Simulation summary

MnCo$_3$Al$_4$ intermetallic [P4/mmm] by r²SCAN -> ρ$_{calc}$ 5.88 g/cc, E$_{compound}$ − E$_{competing}$ phases 35 meV per atom, E$_{coh}$ 4.42 eV per atom, DOS at the Fermi level 0.24 per eV per atom
MnPd intermetallic [P4/mmm] by r²SCAN -> ρ$_{calc}$ 9.02 g/cc, E$_{compound}$ − E$_{competing}$ phases 155 meV per atom, E$_{coh}$ 4.05 eV per atom, DOS at the Fermi level 0.25 per eV per atom